Simulation summary

AuPd (space group R-3m, rhombohedral), neutral Au vacancy (V_Au), biaxially strained by -0.5% in the (0001) plane ({111} in cubic notation), cell of 32 atoms / PBEsol (remark: doubtful) / density of states within about 0.4 eV of the Fermi energy 0.711 states/eV per atom
ZnPdTi2 (space group P4/mmm, tetragonal), +2% biaxial strain in the (001) plane / PBEsol / density of states within about 0.4 eV of the Fermi energy 1.137 states/eV per atom
LiHg3 (space group P63/mmc), under +1.2% of biaxial strain in the (0001) plane / PBE / density of states within about 0.4 eV of the Fermi energy 0.290 states/eV per atom
W3TaGeSi7 (space group Cm, monoclinic) / r²SCAN+SOC / density of states within about 0.4 eV of the Fermi energy 0.197 states/eV per atom
Fe3Re (space group P6_3/mmc, hexagonal), Cd on the Re site (Cd_Re), dopant: Cd, 25% / PBEsol / density of states within about 0.4 eV of the Fermi energy 1.163 states/eV per atom / spin polarization P close to the Fermi level -13.23 % / total spin magnetic moment of the cell 7.058 Bohr magnetons / largest local magnetic moment (spin contribution) 1.472 Bohr magnetons
infinite-layer CuCaO2, neutral Ca-on-Cu antisite defect (Ca_Cu), cell size N_atoms = 32 / PBE / density of states within about 0.4 eV of the Fermi energy 0.161 states/eV per atom
L11 CuPt (space group R-3m, rhombohedral), Ag on the Pt site (Ag_Pt), dopant: Ag, 25% / PBEsol / density of states within about 0.4 eV of the Fermi energy 0.464 states/eV per atom
NiSi2 (space group Fm-3m) / LDA / density of states within about 0.4 eV of the Fermi energy 0.288 states/eV per atom
BeGeAs2 (space group R3m, rhombohedral), Se on the As site (Se_As) (next to 1 Be and 3 Ge), on 1 of 14 sublattice sites / PBE+D3 / density of states within about 0.4 eV of the Fermi energy 0.120 states/eV per atom
HfTaNb4N6 (space group Amm2), neutral Nb vacancy (site 1 of 4), 24-atom cell / PBEsol / density of states within about 0.4 eV of the Fermi energy 0.283 states/eV per atom
HfSeTe (space group P3m1, trigonal) / r²SCAN+D3(BJ) / density of states within about 0.4 eV of the Fermi energy 0.139 states/eV per atom
TaMoCN (space group P-6m2) / r²SCAN / density of states within about 0.4 eV of the Fermi energy 0.460 states/eV per atom
W3Ge2Si4 (space group Fmm2, orthorhombic), neutral W vacancy (V_W) (next to 2 Ge and 8 Si), cell size N_atoms = 27 / PBEsol / density of states within about 0.4 eV of the Fermi energy 0.194 states/eV per atom
Al3Co3Ti2 (space group P-4m2, tetragonal), neutral Ti vacancy (V_Ti) (next to 8 Al and 4 Co), cell size N_atoms = 32 / PBE / density of states within about 0.4 eV of the Fermi energy 0.899 states/eV per atom
Zn4CuMgO6 (space group P3m1, trigonal), Al on the Zn site (Al_Zn) (site 4 of 4), dopant: Al, 8.33% / PBE (remark: doubtful) / density of states within about 0.4 eV of the Fermi energy 0.183 states/eV per atom / spin polarization P close to the Fermi level -58.26 %
SnCdSb2 (space group R3m, rhombohedral), neutral Sb vacancy (V_Sb) (next to 1 Cd and 3 Sn), cell size N_atoms = 28 / PBEsol / density of states within about 0.4 eV of the Fermi energy 0.346 states/eV per atom
Mo2Ta3Zr3Si4 (space group Amm2, orthorhombic) / SCAN / density of states within about 0.4 eV of the Fermi energy 0.604 states/eV per atom
Ni2B (space group I4/mcm, tetragonal), neutral H interstitial defect (H_i), cell size N_atoms = 24 / PBEsol / density of states within about 0.4 eV of the Fermi energy 0.571 states/eV per atom
NbZrHf4N6 (space group P3m1, trigonal), Pb on the Hf site (Pb_Hf) (site 1 of 4), dopant: Pb, 25% / SCAN / density of states within about 0.4 eV of the Fermi energy 0.273 states/eV per atom
HfTi3N4 (space group Cmmm), Zr substituting for Ti (site 2 of 2), under +1% of biaxial strain in the (001) plane ({110} on the underlying cubic axes), 8.33% Zr / PBEsol / density of states within about 0.4 eV of the Fermi energy 0.402 states/eV per atom
AlCdTi4C2 (space group P-6m2, hexagonal) / PBEsol / density of states within about 0.4 eV of the Fermi energy 0.545 states/eV per atom
AlLi (space group R-3m, rhombohedral), Mg on the Li site (Mg_Li), doped with 25% magnesium and biaxially strained by +2% in the (111) plane / PBE / density of states within about 0.4 eV of the Fermi energy 0.320 states/eV per atom
AgIn5Li2 (space group I4/mmm, tetragonal) / PBEsol / density of states within about 0.4 eV of the Fermi energy 0.344 states/eV per atom / highest Gamma-point phonon wavenumber of the calculated cell 271.9 cm-1 / formation energy referenced to the Pm-3m phases of LiAg3 and LiIn3 -2.205 meV atom⁻¹
Mo2W2Se3Te5 (space group Pm, monoclinic), As on the Te site (As_Te) (site 3 of 5), on 1 of 10 sublattice sites / PBE / density of states within about 0.4 eV of the Fermi energy 0.326 states/eV per atom